{"formula": "Rb2NaTiBr6", "sg": "C2/m", "xc": "r²SCAN+U+rVV10 shifted to the HSE06 gap", "computed absorption onset relative to the band gap [eV]": 0.30, "photon energy hν at the 10 per micron onset of direct absorption [eV]": 3.95, "direct-transition absorption coefficient α(589 nm) [per μm]": 0.00, "maximum theoretical PV efficiency for a 0.5-micrometer-thick absorber (direct absorption only) [%]": 2.1}
{"formula": "La3AgN3", "sg": "P4/mmm", "xc": "r²SCAN", "mean Bader charge on silver atoms [e]": -0.18, "mean Bader charge on lanthanum atoms [e]": 1.74, "mean Bader charge on nitrogen atoms [e]": -1.68}